Computed values

Formula; Symmetry; System; Functional; Remark; Result
Ti in place of one Si atom 3.3 Å below the Ni/Si-terminated NiSi(010) surface; -; axes b < a < c; r2SCAN+rVV10 on rescaled rev-vdW-DF2 geometries; the same calculation in rev-vdW-DF2 missed its lab check on pure metals; "substitutional formation energy E_form (Ti supplied by solid titanium, Si removed to solid silicon) 0.43 eV; E_segr from a like site at 5.0 Å depth to this site (negative if exothermic) -0.31 eV"
O3 on the GaN(0001) surface with 3/4 ML NH2 and 1/4 ML NH3 on the top Ga atoms; -; undissociated, 0.95 molecules/nm²; r2SCAN+rVV10; "the slab has an unscreened polarization field; at best metastable, as a reacted form is lower in r2SCAN+rVV10"; "shortest N-H···O hydrogen bond length, from surface H to acceptor O 2.17 Å; largest Δr(O–O) upon adsorption 0.028 Å"
alpha-Al2O3; -; H–O defect pair (H_i–O_i), charge 0, spin 1/2, about C1 symmetry, nucleus: Al with 6 O at 1.80 to 2.24 Å, 1.8 Å from the atom with the most spin; DD-PBE0 on HSE06 geometries; this charge is never the stable one; "e²qQ/h of ²⁷Al 7.97 MHz; atomic spin population (Voronoi partitioning) -0.006 electrons"
fluorinated bixbyite In2O3(111), with 3.4 F per nm²; -; reaction In(NMe2)2* + F* → In vacancy + InF(NMe2)2(g) at a top In atom (originally bonded to 3 O and 3 F), 1.78 nm² cell; r2SCAN+rVV10; "not checked against measurements; a state may be metastable"; energy required for desorption of the etch product 5.63 eV
W/Mo(110) (single adatom, 1.5% biaxial compression); -; -; r2SCAN+rVV10; this method missed its lab check on metal adatoms; E_ads (vs. isolated atom, negative = bound) -6.422 eV
CoSi2; Fm-3m; fluorite-type structure, under a constant hydrostatic pressure of 8 GPa, in tension along [100], other stresses relaxed, stress and strain counted from the hydrostatic state; GGA-PBEsol; past the first instability in r2SCAN; "true tensile stress σ at ε = 30% 35.4 GPa; true tensile stress σ at ε = 32.5% 38.0 GPa; true tensile stress σ at ε = 35% 40.4 GPa; true tensile stress σ at ε = 37.5% 42.3 GPa; true tensile stress σ at ε = 40% 43.9 GPa; true tensile stress σ at ε = 42.5% 45.3 GPa"
NH2/H-terminated Si(100)-(2×1), one of each per dimer, with all NH2 groups on the same side of the dimer row; -; reaction N-H* + InMe3 → N-InMe2* + CH4 (first ligand exchange), A = 1.18 nm² per surface cell; ωB97M-V//r2SCAN+rVV10 with a CCSD(T) cluster correction; not checked against measurements; "adsorption energy prior to reaction, negative for binding -1.01 eV; energy of the separated products relative to the separated reactants -1.49 eV; energy change from separated reactants to products still adsorbed on the surface -1.67 eV; E_des of the gaseous product 0.18 eV"
bare Ir(111) surface; -; "C atom (in CH3; bonded to 3 H, and to 2 Ir of the surface) of reacted BMe3 (split into C2H6B (on Ir) and CH3 (on Ir)), adsorbate coverage of 0.98 per nm²"; r2SCAN ΔSCF on r2SCAN+rVV10 geometries; "not checked against measurements; other products may be lower"; "core-level C 1s binding-energy shift (relative to C bonded to 3 H and B in gaseous BMe3, after adding the adsorbate-free surface's work function) -0.34 eV; initial-state part of the C 1s shift (relative to C bonded to 3 H and B in gaseous BMe3, after adding the adsorbate-free surface's work function) 3.32 eV; final-state (screening) part of the C 1s shift (relative to C bonded to 3 H and B in gaseous BMe3, after adding the adsorbate-free surface's work function) -3.66 eV"
amorphous InGaZnO_x (In/Ga/Zn molar ratio 1/1/2); -; O atom (bonded to 1 In, 2 Ga and 1 Zn at 1.87 to 2.28 Å), sample 5, generated by quenching, no defect introduced; r²SCAN; "such values missed their lab check; a learned potential made the glass"; "electric quadrupole coupling constant C_Q of the O-17 nucleus 1.71 MHz; asymmetry parameter of the nuclear quadrupole interaction 0.83"
amorphous InGaZnO_x (In/Ga/Zn molar ratio 5/1/6); -; "Zn atom (bonded to 4 O; 3.16 Å from the defect) at an O vacancy holding one H (charge -1; as H on metal; the missing O was bonded to 2 In and 2 Zn; nearest metals Zn at 2.0 Å, Zn at 2.1 Å, In at 2.1 Å, In at 2.3 Å and In at 3.7 Å)"; LAK on r2SCAN geometries; "such values missed their lab check; a learned potential made the glass; metals trap two of the electrons, and in HSE06 such forms are almost never as stable as charge +1; includes a lasting rearrangement of the glass"; zinc-67 quadrupolar coupling C_Q 13.6 MHz
sinoite (Si2ON2); -; C atom occupying a N lattice site (C_N), each chemical potential set to the energy per atom of the pure element; r2SCAN with HSE06 band edges; not checked against measurements; "E_form (EF at midgap) 3.28 eV; favoured charge state with the Fermi energy at the middle of the band gap -1 e"
orthorhombic BaIrIn4; Pmma; r2SCAN-optimized geometry with lattice parameters b < c < a; r²SCAN; -; average carrier speed at the Fermi level 6.59 ×10⁵ m/s
fcc Cu Σ27(115)[1-10] symmetric tilt grain boundary with a solute Ag atom; -; solute swapped for a Cu atom 0.3 Å from the plane of the boundary, one per 1.00 nm² of boundary area; r²SCAN; this method missed its lab check; solute segregation energy, referenced to a substitutional site in bulk Cu (negative values favour segregation) -0.06 eV
O vacancy close to the SiO2/GaN interface for the two polar orientations of GaN; -; 4.1 Å into amorphous SiO2 from interface 2 (N face, (000-1), of GaN), site bonded to 2 Si; HSE; one site in one model; "net spin polarization N↑ − N↓ in charge state +1 1 Bohr magnetons; smallest Si-Si interatomic distance across the vacant site (charge state +1) 2.74 Å; maximum on-site spin moment from Hirshfeld partitioning, on Si, charge state +1 0.30 Bohr magnetons"
free pair of neutral boron and palladium atoms; -; lowest-lying state found, central collision (b = 0), energy in the centre-of-mass frame; scalar-relativistic r2SCAN; not checked against measurements; "minimum internuclear distance at a collision energy of 1000 eV 0.3848 Å; minimum internuclear distance at a collision energy of 3000 eV 0.2449 Å"
hydrogenated amorphous silicon carbonitride (SiCN:H) with 39% H (modelled as Si36N22C28H54); -; reaction Si-CH3 + H2S → Si-SH + CH4 of one molecule with one Si-CH3 bond, at one 1.85 Å bond picked as typical, with the attacked Si bonded to 1 H, 2 N and 1 C, and the leaving C to 3 H and 1 Si at angles of 110°, 111° and 111° to the bond; r2SCAN+rVV10; the glass is a bond-switching model; "zero-point correction ΔE_ZPE for the intact molecule adjacent to the bond before reaction (vs. isolated molecule and pristine glass) 0.03 eV; ZPE of the transition state minus that of the free gas and the empty glass 0.03 eV; ΔE_ZPE for the reaction of the free gas with the empty glass, with the by-product removed to the gas phase 0.08 eV"